DFT (r2SCAN) gives Mo$_{6}$NbW$_{5}$ (#71) an electrons per atom (filled shells, Nb 4d) of 4.2, a band centre from the Fermi level (filled shells, Nb 4d) of -2.70 eV, an electrons per atom (filled shells, W 5d) of 4.8, a band centre from the Fermi level (filled shells, W 5d) of -3.00 eV, an electrons per atom (filled shells, Mo 4d) of 5.2 and a band centre from the Fermi level (filled shells, Mo 4d) of -2.89 eV.
DFT (r2SCAN) predicts that MgNi2Sn (P63/mmc) has an electrons per atom (filled shells, Ni 3d) of 9.0, a band centre from the Fermi level (filled shells, Ni 3d) of -1.68 eV, an electrons per atom (filled shells, Sn 5s) of 1.6, a band centre from the Fermi level (filled shells, Sn 5s) of -8.12 eV, an electrons per atom (filled shells, Sn 5p) of 3.3 and a band centre from the Fermi level (filled shells, Sn 5p) of -3.69 eV.
DFT (r2SCAN) gives B$_{2}$CoNiY (#119) an electrons per atom (filled shells, B 2p) of 2.6 and a band centre from the Fermi level (filled shells, B 2p) of -3.73 eV.
DFT (r2SCAN) gives CeCu2S4Tl2 (No. 12) an electrons per atom (filled shells, Tl 6s) of 1.9, a band centre from the valence band top (filled shells, Tl 6s) of -4.92 eV, an electrons per atom (filled shells, Tl 6p) of 0.9, an electrons per atom (filled shells, Ce 5d) of 2.2, an electrons per atom (filled shells, Ce 4f) of 1.1 and a band centre from the valence band top (filled shells, Ce 4f) of -1.19 eV.
r2SCAN+U predicts that HfMn$_{2}$O$_{6}$Sn (#146) has an electrons per atom (filled shells, Mn 3d) of 5.2, a band centre from the valence band top (filled shells, Mn 3d) of -2.18 eV, an electrons per atom (filled shells, Hf 5d) of 1.7, a band centre from the valence band top (filled shells, Hf 5d) of -4.32 eV, an electrons per atom (filled shells, Sn 5s) of 0.6 and a band centre from the valence band top (filled shells, Sn 5s) of -7.45 eV.
DFT (r2SCAN) predicts that NiPdZn2 (Fm-3m) has an electrons per atom (filled shells, Ni 3d) of 9.1, a band centre from the Fermi level (filled shells, Ni 3d) of -1.64 eV, an electrons per atom (filled shells, Pd 4d) of 9.6, a band centre from the Fermi level (filled shells, Pd 4d) of -3.69 eV, an electrons per atom (filled shells, Zn 3d) of 10 and a band centre from the Fermi level (filled shells, Zn 3d) of -7.50 eV.
DFT (r2SCAN) gives CaCuO$_{12}$P$_{3}$Ti (#161) an electrons per atom (filled shells, O 2p) of 5.0 and a band centre from the valence band top (filled shells, O 2p) of -3.08 eV.
DFT (r2SCAN) predicts that MgIr2 (P63/mmc) has an electrons per atom (filled shells, Ir 5d) of 8.1 and a band centre from the Fermi level (filled shells, Ir 5d) of -3.30 eV.
DFT (r2SCAN) gives NTiZnZr (#63) an electrons per atom (filled shells, N 2p) of 4.1 and a band centre from the Fermi level (filled shells, N 2p) of -5.40 eV.
DFT (r2SCAN) predicts that Au$_{2}$PdSn$_{2}$ (#15) has an electrons per atom (filled shells, Pd 4d) of 9.4, a band centre from the Fermi level (filled shells, Pd 4d) of -3.02 eV, an electrons per atom (filled shells, Au 5d) of 9.7, a band centre from the Fermi level (filled shells, Au 5d) of -4.77 eV, an electrons per atom (filled shells, Sn 5s) of 1.6 and a band centre from the Fermi level (filled shells, Sn 5s) of -6.98 eV.
DFT (r2SCAN) predicts that CaCu$_{5}$Mg$_{7}$ (#44) has an electrons per atom (filled shells, Cu 3d) of 9.8 and a band centre from the Fermi level (filled shells, Cu 3d) of -3.06 eV.
DFT (r2SCAN) gives FeNbPt$_{3}$ (#15) an electrons per atom (filled shells, Nb 4d) of 4.2, a band centre from the Fermi level (filled shells, Nb 4d) of -3.21 eV, an electrons per atom (filled shells, Fe 3d) of 6.5, a band centre from the Fermi level (filled shells, Fe 3d) of -3.25 eV, an electrons per atom (filled shells, Pt 5d) of 8.9 and a band centre from the Fermi level (filled shells, Pt 5d) of -3.87 eV.
DFT (r2SCAN) predicts that Mg$_{4}$Pt$_{5}$Zr (#123) has an electrons per atom (filled shells, Zr 4d) of 3.0, a band centre from the Fermi level (filled shells, Zr 4d) of -2.90 eV, an electrons per atom (filled shells, Pt 5d) of 9.3 and a band centre from the Fermi level (filled shells, Pt 5d) of -3.56 eV.
DFT (r2SCAN) predicts that CIn$_{2}$Sc$_{6}$ (#225) has an electrons per atom (filled shells, C 2p) of 3.5 and a band centre from the Fermi level (filled shells, C 2p) of -3.20 eV.
r2SCAN+rVV10 gives BaRhSb (#14) an electrons per atom (filled shells, Sb 5p) of 3.9 and a band centre from the Fermi level (filled shells, Sb 5p) of -2.96 eV.
DFT (r2SCAN) gives Ag$_{5}$PdSc$_{6}$ (#65) an electrons per atom (filled shells, Sc 3d) of 1.8, a band centre from the Fermi level (filled shells, Sc 3d) of -1.84 eV, an electrons per atom (filled shells, Pd 4d) of 9.3, a band centre from the Fermi level (filled shells, Pd 4d) of -3.54 eV, an electrons per atom (filled shells, Ag 4d) of 9.7 and a band centre from the Fermi level (filled shells, Ag 4d) of -5.40 eV.
r2SCAN+U gives O$_{10}$Pb$_{2}$Se$_{3}$V (#14) an electrons per atom (filled shells, Se 4p) of 2.1, a band centre from the valence band top (filled shells, Se 4p) of -5.70 eV, an electrons per atom (filled shells, O 2p) of 4.8 and a band centre from the valence band top (filled shells, O 2p) of -3.63 eV.
r2SCAN+U predicts that BiIrMnO$_{6}$ (#102) has an electrons per atom (filled shells, Bi 6s) of 1.3, a band centre from the Fermi level (filled shells, Bi 6s) of -9.50 eV, an electrons per atom (filled shells, Bi 6p) of 1.1, a band centre from the Fermi level (filled shells, Bi 6p) of -5.56 eV, an electrons per atom (filled shells, Mn 3d) of 4.9 and a band centre from the Fermi level (filled shells, Mn 3d) of -3.81 eV.
DFT (r2SCAN) predicts that CuHfIn$_{2}$ (#123) has an electrons per atom (filled shells, In 5p) of 2.3 and a band centre from the Fermi level (filled shells, In 5p) of -3.45 eV.
DFT (r2SCAN) predicts that Na4Pa3UN8 (R-3m) has an electrons per atom (filled shells, U 5f) of 2.7, a band centre from the valence band top (filled shells, U 5f) of -1.42 eV, an electrons per atom (filled shells, N 2p) of 3.9 and a band centre from the valence band top (filled shells, N 2p) of -2.74 eV.
DFT (r2SCAN) gives Ag$_{2}$CuPd$_{3}$ (#65) an electrons per atom (filled shells, Pd 4d) of 9.5, a band centre from the Fermi level (filled shells, Pd 4d) of -2.15 eV, an electrons per atom (filled shells, Cu 3d) of 9.8, a band centre from the Fermi level (filled shells, Cu 3d) of -2.04 eV, an electrons per atom (filled shells, Ag 4d) of 9.8 and a band centre from the Fermi level (filled shells, Ag 4d) of -4.37 eV.
r2SCAN+rVV10 gives C$_{2}$H$_{10}$F$_{10}$N$_{2}$Np$_{2}$ (#15) an electrons per atom (filled shells, Np 5f) of 3.6, a band centre from the valence band top (filled shells, Np 5f) of -0.87 eV, an electrons per atom (filled shells, C 2p) of 2.9, a band centre from the valence band top (filled shells, C 2p) of -5.75 eV, an electrons per atom (filled shells, F 2p) of 5.5 and a band centre from the valence band top (filled shells, F 2p) of -3.97 eV.
DFT (r2SCAN) predicts that Y3AsSe2 (P-3m1) has an electrons per atom (filled shells, Y 4d) of 2.1, an electrons per atom (filled shells, As 4s) of 1.5, a band centre from the Fermi level (filled shells, As 4s) of -11.53 eV, an electrons per atom (filled shells, As 4p) of 3.9, a band centre from the Fermi level (filled shells, As 4p) of -3.40 eV and an electrons per atom (filled shells, Se 4p) of 4.6.
r2SCAN+rVV10 gives La3FeBi (P63/mmc) an electrons per atom (filled shells, La 5d) of 2.3, a band centre from the Fermi level (filled shells, La 5d) of -1.83 eV, an electrons per atom (filled shells, La 4f) of 0.2, a band centre from the Fermi level (filled shells, La 4f) of -1.32 eV, an electrons per atom (filled shells, Fe 3d) of 6.9 and a band centre from the Fermi level (filled shells, Fe 3d) of -1.51 eV.